DFT (r2SCAN) gives Rh2Zr2Mg [Immm] an ε_2 at 3 eV excluding the intraband (Drude) term of 19 and an ε_2 at 5 eV excluding the intraband (Drude) term of 9.5.
DFT (r2SCAN) gives SnZn2PtSr [Imm2] an ε_2 at 0.5 eV excluding the intraband (Drude) term of 51, an ε_2 at 0.75 eV excluding the intraband (Drude) term of 40, an ε_2 at 1 eV excluding the intraband (Drude) term of 31, an ε_2 at 1.25 eV excluding the intraband (Drude) term of 28, an ε_2 at 1.5 eV excluding the intraband (Drude) term of 28 and an ε_2 at 2 eV excluding the intraband (Drude) term of 18.
DFT (r2SCAN) gives Cr2MoV [F-43m] an ε_2 at 3 eV excluding the intraband (Drude) term of 28 and an ε_2 at 5 eV excluding the intraband (Drude) term of 13.
DFT (r2SCAN) predicts that HfNiAl2 [Cmcm] has an ε_2 at 3 eV excluding the intraband (Drude) term of 14 and an ε_2 at 5 eV excluding the intraband (Drude) term of 10.
DFT (r2SCAN) gives C15 Ni2La [Fd-3m] an ε_2 at 0.5 eV excluding the intraband (Drude) term of 37, an ε_2 at 0.75 eV excluding the intraband (Drude) term of 69, an ε_2 at 1 eV excluding the intraband (Drude) term of 57, an ε_2 at 1.25 eV excluding the intraband (Drude) term of 47, an ε_2 at 1.5 eV excluding the intraband (Drude) term of 29 and an ε_2 at 2 eV excluding the intraband (Drude) term of 25.
DFT (r2SCAN) predicts that ZnNiY2Si2 [Pmm2] has an ε_2 at 0.5 eV excluding the intraband (Drude) term of 42, an ε_2 at 0.75 eV excluding the intraband (Drude) term of 32, an ε_2 at 1 eV excluding the intraband (Drude) term of 28, an ε_2 at 1.25 eV excluding the intraband (Drude) term of 24, an ε_2 at 1.5 eV excluding the intraband (Drude) term of 22 and an ε_2 at 2 eV excluding the intraband (Drude) term of 8.9.
DFT (r2SCAN) gives PtRh2Mg3Y2La [Amm2] an ε_2 at 0.5 eV excluding the intraband (Drude) term of 77, an ε_2 at 0.75 eV excluding the intraband (Drude) term of 52, an ε_2 at 1 eV excluding the intraband (Drude) term of 41, an ε_2 at 1.25 eV excluding the intraband (Drude) term of 36, an ε_2 at 1.5 eV excluding the intraband (Drude) term of 24 and an ε_2 at 2 eV excluding the intraband (Drude) term of 19.
DFT (r2SCAN) predicts that RhW3V4 [Pmmm] has an ε_2 at 0.5 eV excluding the intraband (Drude) term of 95, an ε_2 at 0.75 eV excluding the intraband (Drude) term of 72, an ε_2 at 1 eV excluding the intraband (Drude) term of 67, an ε_2 at 1.25 eV excluding the intraband (Drude) term of 54, an ε_2 at 1.5 eV excluding the intraband (Drude) term of 41 and an ε_2 at 2 eV excluding the intraband (Drude) term of 28.